First-principles data

Calculations on F on O's site in SrTiSiO5 (space group C2/c) (site 4e at 0 0.06 0.25) with r²SCAN with HSE06 band edges (remark: further charges may be stable; Its formation energy is below zero at every Fermi level, so either the crystal takes up this defect in bulk, or a competing phase that would limit it isn't listed) yield an E_ZPL (hole capture, initial charge 0) of 3.70 eV, a Franck-Condon shift dFC for capture of a hole by a center of charge 0 of 1.03 eV, a mean phonon energy of the q → q + 1 hole-capture transition with q = 0 of 89 meV, a lower bound to the Huang-Rhys S factor for hole capture at a centre in charge state 0 of 11.5, a classical hole capture barrier (q = 0) of 1.74 eV and a free-to-bound emission peak (radiative hole capture, initial q = 0) of 2.67 eV.